Simulation summary

Q: What does AM05 give for Sr₂Pt₅Cd₅ [P6̄m2]?
A: The density of states within about 0.4 eV of the Fermi energy is 0.410 states/eV per atom.